* F adsorbed on Ir(111), weakest-bound F at 5.2 atoms/nm² (3/cell), most stable site, others still adsorbed: rev-vdW-DF2 (remark: metastable, as a structure with another adatom moved lies lower) maximum host-atom displacement induced by all F atoms in the cell 0.06 Å, energy cost of the host-lattice distortion caused by all F atoms in the cell together 0.13 eV
* transition state for H diffusion into Si-terminated CoSi₂(111), the most weakly bound atom of an adsorbed layer of 10.1 H atoms/nm² (5 per cell), with the others left on the surface, between its most stable site up to 2.58 Å deep and that 2.58 to 5.16 Å deep: rev-vdW-DF2 maximum host-atom displacement induced by all H atoms in the cell 0.36 Å, energy cost of the host-lattice distortion caused by all H atoms in the cell together 1.18 eV
* P* on Al/Ir-terminated IrAl(110), 2.0 P/nm², most stable site: rev-vdW-DF2 Δr_max (host atoms) 0.12 Å, host strain energy E_strain 0.29 eV
* interstitial C atom beneath the Pd(100) surface, C in its lowest-energy position at depths up to 2.15 Å, 1.6 atoms nm⁻²: rev-vdW-DF2 Δr_max (host atoms) 0.20 Å, host strain energy E_strain 0.27 eV
* subsurface interstitial O under the Ru/Si-terminated CsCl-type RuSi(110) surface, 1.4 O atoms/nm², most stable site 2.15 to 4.3 Å deep: rev-vdW-DF2 Δr_max (host atoms) 0.62 Å, host strain energy E_strain 2.19 eV
* transition state of hydrogen in-diffusion at the Co–Si-terminated CoSi(100) surface, 1.3 hydrogen atoms nm⁻², on the path linking the energetically preferred shallow (≤ 2.15 Å) and deeper (2.15–4.3 Å) subsurface positions: rev-vdW-DF2 Δr_max (host atoms) 0.26 Å, host strain energy E_strain 0.44 eV
* interstitial hydrogen just below the silicon-terminated (110) surface of Mo₃Si, H in its lowest-energy position at depths up to 2.15 Å, 1.5 atoms nm⁻²: rev-vdW-DF2 Δr_max (host atoms) 0.12 Å, host strain energy E_strain 0.22 eV
* transition state for diffusion of F into the Si-terminated C54-TiSi2(111) surface, axes a < b < c, the most weakly bound atom of an adsorbed layer of 10.3 F atoms/nm² (7 per cell), with the others left on the surface, between its most stable site up to 2.15 Å deep and that 2.15 to 4.3 Å deep: rev-vdW-DF2 (remark: the clean surface is partly reconstructed; the layer reconstructs the surface, and other reconstructions may be lower; the saddle leads to a state with a displaced host atom) maximum host-atom displacement induced by all F atoms in the cell 1.92 Å, energy cost of the host-lattice distortion caused by all F atoms in the cell together 4.69 eV